[LDA] Al1 Ba2 O6 Sb1 (Fm-3m), zinc at the aluminum position, 1 out of 4 (remark: doubtful: it includes the strain energy of another functional's geometry): substitution energy E_sub = 5.5 eV
[r²SCAN] ordered BaIn2.5Ga1.5 (C222), cadmium at the indium position (site 2 of 4), 1 out of 15: substitution energy E_sub = 0.1 eV